DFT results

Ga dangling bond (backed by three As) with added F near the interface of Al2O3 on In0.5Ga0.5As(110), In0.5Ga0.5As side, 1.1 Å from interface 1, i.e. the upper (110) face of In0.5Ga0.5As meeting Al2O3 by r²SCAN (remark: one site in one model; the site was built around H, so may be tight; a lower structure may be missing; the passivant also bonds to other atoms; not checked against measurements) => F binding energy at fixed charge state q = 0 (free-atom reference, positive = bound) 6.05 eV, binding energy with respect to free atomic fluorine (positive if favorable) for a Fermi level at the In0.5Ga0.5As valence band edge 5.32 eV, energy released on binding a free F atom with the Fermi level in the middle of the In0.5Ga0.5As band gap 5.42 eV, energy released on binding a free F atom with the Fermi level at the bottom of the In0.5Ga0.5As conduction band 5.51 eV
C-type Y2O3, substitutional Bi impurity at the Y site, substitutional site 8a, coordination number 6 with O ligands, mean bond length at the site 2.28 Å by DD-RSH-CAM => nearest-neighbour Bi–O distance, charge state +2 2.10 Å, off-centre displacement of the Bi atom at charge +2 0.00 Å, nearest-neighbour Bi–O distance, charge state 0 2.35 Å, off-centre displacement of the Bi atom at charge 0 0.00 Å, nearest-neighbour Bi–O distance, charge state -2 2.31 Å, off-centre displacement of the Bi atom at charge -2 0.77 Å
AlN (#186), Al knock-on, wurtzite structure, bonded to 4 N, 192-atom cell at 0 K, kicked along [0.78 0.11 -0.89 -1], 52° from pointing at a bonded neighbour, on a line that passes 1.0 Å from the Al atom 4.2 Å ahead, one trajectory after a recoil of 42.8 eV by r2SCAN molecular dynamics => PKA kinetic energy at t = 36.34 fs 2.49 eV, PKA kinetic energy at t = 55.46 fs 0.57 eV, PKA kinetic energy at t = 81.83 fs 0.15 eV, PKA kinetic energy at t = 121.96 fs 0.01 eV, PKA kinetic energy at t = 181.99 fs 0.23 eV, PKA kinetic energy at t = 270.5 fs 0.29 eV
ML BN/ML In2Te3 vdW heterostructure (In2Te3 in the polar α-In2Se3 phase), √3×√3 on 1×1 cells, rotated by 30°, the polar layer strained to fit, the polar layer's dipole away from BN, which lies on its sixfold side by rev-vdW-DF2 (remark: not checked against measurements) => binding energy per area between adjacent layers 14.18 meV/Å^2, interlayer spacing d (between the facing atomic planes) 3.560 Å, electrostatic potential offset of the upper vacuum from the lower vacuum -0.612 V
reaction HCl* → Cl* + H* on Si-terminated tetragonal MoSi2(112) precovered with 4.8 Si per nm², slab area 1.24 × 10⁻¹⁴ cm² per cell by optB88-vdW//rev-vdW-DF2 (remark: the same calculation in rev-vdW-DF2 missed its lab check on clean surfaces' barriers; an adsorbed state may be short-lived) => Ea of the reverse step, with the products adsorbed apart as the reference 1.79 eV
near-interface O vacancy with N incorporated in an amorphous Al2O3/bixbyite In2O3(001) stack, 2.4 Å deep in bixbyite-phase In2O3, relative to interface 1 by TASK (remark: one site in one model; a metastable level in HSE06; the same calculation in HSE06 missed its lab check) => ε(+3/+2) − E_VBM of bixbyite In2O3 1.09 eV, ε(+2/+1) − E_VBM of bixbyite In2O3 0.92 eV, ε(+1/0) − E_VBM of bixbyite In2O3 0.25 eV
uncovered Mo(110) substrate, one impact of a neutral 5 eV H atom, normal incidence, impact parameters 0.87 Å to top-layer Mo and 0.84 Å to Mo at depth 2.1 Å, slab at 0 K, depth measured from the topmost host atom, positive inward by r2SCAN molecular dynamics (remark: one trajectory, not a mean; leaves out the loss to the electrons, which may be larger) => depth of the projectile at t = 0.3 fs -2.71 Å, depth of the projectile at t = 2.1 fs -2.08 Å, depth of the projectile at t = 3.8 fs -1.44 Å, depth of the projectile at t = 5.6 fs -0.83 Å, depth of the projectile at t = 5.9 fs -0.75 Å, depth of the projectile at t = 7.7 fs -0.48 Å
reaction Ir(cyclo[CCH2CH2CHCHCH2CH2CH])* → Ir* + cyclo[CCH2CH2CHCHCH2CH2CH]* on Ir(111) precovered with 3.9 O per nm², slab area 1.03 × 10⁻¹⁴ cm² per cell by r2SCAN+rVV10//rev-vdW-DF2 (remark: this method puts whole depositions too far uphill) => energy of reaction with all species adsorbed separately 0.78 eV
Zr(NMe2)4 adsorbed on bare CoSi2(111), ending in a Si-Co-Si trilayer, coverage 0.91 per nm², intact by rev-vdW-DF2 (remark: not checked against measurements) => adsorption energy (negative if bound) -3.59 eV
otherwise H-covered Si(001)-2×1, reaction SnCl4(g) → SnCl3* + Cl* (dissociative adsorption; SnCl3 goes to the Ge atom and Cl to the Si atom) at neighbouring atoms of two dimers in one row (bare Si and bare Ge), 2.36 nm² cell by HSE06-D3(BJ)//r2SCAN+rVV10 (remark: not checked against measurements) => adsorption energy of the reactant before it reacts (negative values mean binding) -0.57 eV, reaction energy relative to the separated reactants -3.56 eV
the gas-phase dissociation SH(OEt) → S(OEt) + H by r2SCAN-D4//ωB97X-D3(BJ) (remark: not checked against measurements) => 0 K bond dissociation energy 3.14 eV
hexagonal La2O3 (#164), substitutional Mn impurity at the La site, energetically preferred configuration in each charge state by DD-r2SCAN (remark: not checked against measurements) => (+2/0) CTL above the VBM 1.70 eV, shift per unit pressure of the (+2/0) defect level measured from the valence band edge, ET − EV -28 meV/GPa, rate of change with pressure of EC − ET for the (+2/0) level 31 meV/GPa
reaction Ni(tmeda)Cl2(g) + 3/2 Si2H6(g) → NiSi2(s) + tmeda(g) + SiCl2(g) + 9/2 H2(g), tmeda: tetramethylethylenediamine by rev-vdW-DF2 (remark: this method missed its lab check, putting depositions too far uphill) => ΔE_elec of reaction -1.15 eV, ΔrG at 200 °C, pi = 1 bar for every gas -3.80 eV, ΔrG at 300 °C, pi = 1 bar for every gas -4.28 eV, ΔrG at 400 °C, pi = 1 bar for every gas -4.77 eV
gaseous GeFBr2, name: dibromofluorogermyl radical by ωB97X-D3(BJ) => zero-point energy EZP 0.109 eV
CrB4 (#71), r2SCAN-relaxed structure, a < b < c by LAK (remark: the lattice has imaginary phonons at 295 K in one or more functionals) => ρλ along the a axis at constant λ 94.6 ×10⁻¹⁶ Ω m², product of bulk resistivity and electron mean free path for current along b, with constant mean free path 24.5 ×10⁻¹⁶ Ω m², resistivity–mean free path product for transport along c, constant-λ approximation 28.4 ×10⁻¹⁶ Ω m², product of bulk resistivity and electron mean free path ρ0λ (constant λ, conductivity averaged over directions) 34.6 ×10⁻¹⁶ Ω m²
Mo((CH3)3CN)2(N(CH3)2)2 adsorbed on Si-terminated Mo5Si3(110) by rev-vdW-DF2 (remark: some starts fell apart, so it may be short-lived) => shortest interfacial Mo–Si bond, adsorbate Mo to surface Si 2.60 Å, shortest interfacial N–Si bond, adsorbate N to surface Si 1.94 Å, largest C-C bond length inside the adsorbate 1.54 Å, maximum Mo–N bond distance in the adsorbate 2.27 Å, maximum C–N bond distance in the adsorbate 1.49 Å